DFT results

## KInCr2O8(0001) surface (#148)
band alignment (HSE06, as a correction to r2SCAN+rVV10) results
HSE06 min(CBO, VBO) vs. CdTe: 0.34 eV
VBO for holes coming from CdTe (HSE06, most stable face): 2.14 eV
HSE06 CBO vs. CdTe at the lowest-energy facet: 0.34 eV